Computed values

formula & method & remark & work function [eV] \\
\hline
Cl-covered Pt(111) surface at θ = 0.25 ML & GGA-PBEsol & the clean slab's structure differs between functionals; the added element's arrangement is assumed & 5.21 \\